Computed values

- OH-terminated SiO$_2$(101) (α-cristobalite, single silanols, 4.9 OH nm⁻²), etch step (*O)SiF(CH3)2 + HF(g) → *OH + SiF2(CH3)2(g) (HF breaking the last Si-O back bond), 1.63 nm² cell: r2SCAN+rVV10 change in zero-point energy from the adsorbed reactant to the transition state -0.07 eV, ΔZPE (separated reactants → TS) 0.02 eV, ΔZPE for reactant adsorption 0.09 eV, ZPE(separated products) − ZPE(separated reactants) 0.06 eV